DFT results

Within PBEsol, La₂YNbO₇ in Ama2 (remark: doubtful: it includes the strain energy of another functional's geometry) is found to have an enthalpy of mixing ΔH_mix from the Cmcm end members La₃NbO₇ and Y₃NbO₇ of -13.89 meV per atom.

Within PBE, LaY2NbO7 in Cmcm (remark: doubtful: the cell and its end members may not have kept one structure) is found to have an enthalpy of mixing ΔH_mix from the Cmcm end members La₃NbO₇ and Y₃NbO₇ of -29.48 meV per atom.

Within SevenNet-0+D3(BJ) (machine-learned potential), LaY₅Nb₂O₁₄ in C2/m (remark: doubtful: the cell and its end members may not have kept one structure) is found to have an enthalpy of mixing ΔH_mix from the Cmcm end members La₃NbO₇ and Y₃NbO₇ of -15.08 meV per atom.